Within a learned potential, on a structure that the potential relaxed and DFT didn't, Ba2Te5F2 (Cmcm) is found to have a volume after relaxation with a machine-learning interatomic potential instead of DFT of 29.86 Å^3/atom, an E_f (MLIP energy and geometry, not DFT-relaxed) of -1.744 eV per atom and an energy relative to competing phases from a machine-learning potential, on a geometry optimized with the potential but not with DFT of 135 meV per atom.
B2 Co1 Sc1 (Cmcm) was studied in a learned potential, on a structure that the potential relaxed and DFT didn't, where its volume after relaxation with a machine-learning interatomic potential instead of DFT equals 10.03 Å^3/atom, its E_f (MLIP energy and geometry, not DFT-relaxed) equals -0.647 eV per atom and its energy relative to competing phases from a machine-learning potential, on a geometry optimized with the potential but not with DFT equals 52 meV per atom.
Within a learned potential, on a structure that the potential relaxed and DFT didn't, Ag1 Rh3 Ru1 Sb4 Zr4 (P-43m) is found to have a volume after relaxation with a machine-learning interatomic potential instead of DFT of 19.61 Å^3/atom, an E_f (MLIP energy and geometry, not DFT-relaxed) of -0.824 eV per atom and an energy relative to competing phases from a machine-learning potential, on a geometry optimized with the potential but not with DFT of 103 meV per atom.
C1 Re1 V2 (R-3m) was studied in a learned potential, on a structure that the potential relaxed and DFT didn't, where its volume after relaxation with a machine-learning interatomic potential instead of DFT equals 11.60 Å^3/atom, its E_f (MLIP energy and geometry, not DFT-relaxed) equals -0.354 eV per atom and its energy relative to competing phases from a machine-learning potential, on a geometry optimized with the potential but not with DFT equals 116 meV per atom.
Al2 Ni2 Si1 (Cmcm) was studied in a learned potential, on a structure that the potential relaxed and DFT didn't, where its volume after relaxation with a machine-learning interatomic potential instead of DFT equals 13.05 Å^3/atom, its E_f (MLIP energy and geometry, not DFT-relaxed) equals -0.528 eV per atom and its energy relative to competing phases from a machine-learning potential, on a geometry optimized with the potential but not with DFT equals 53 meV per atom.
Be3 Co1 Fe1 Si1 (C2) was studied in a learned potential, on a structure that the potential relaxed and DFT didn't, where its volume after relaxation with a machine-learning interatomic potential instead of DFT equals 9.18 Å^3/atom, its E_f (MLIP energy and geometry, not DFT-relaxed) equals -0.249 eV per atom and its energy relative to competing phases from a machine-learning potential, on a geometry optimized with the potential but not with DFT equals 87 meV per atom.
Within a learned potential, on a structure that the potential relaxed and DFT didn't, Al8 Sc3 Te16 Zr1 (P-3m1) is found to have a volume after relaxation with a machine-learning interatomic potential instead of DFT of 29.98 Å^3/atom, an E_f (MLIP energy and geometry, not DFT-relaxed) of -0.719 eV per atom and an energy relative to competing phases from a machine-learning potential, on a geometry optimized with the potential but not with DFT of 106 meV per atom.
Within a learned potential, on a structure that the potential relaxed and DFT didn't, WIrB2 (Imm2) is found to have a volume after relaxation with a machine-learning interatomic potential instead of DFT of 10.72 Å^3/atom, an E_f (MLIP energy and geometry, not DFT-relaxed) of -0.139 eV per atom and an energy relative to competing phases from a machine-learning potential, on a geometry optimized with the potential but not with DFT of 193 meV per atom.